KCuSe (P63/mmc), gap: HSE06, wavelength: 808, thickness: 500 by r2SCAN with independent particles and HSE06's gap → polarization anisotropy of the absorption onset 2.56 eV, absorption coefficient at 808 nm 4.44 per μm, theoretical maximum solar cell efficiency for a film 500 nm thick 33.1 %, ε∞ (IPA) 5.78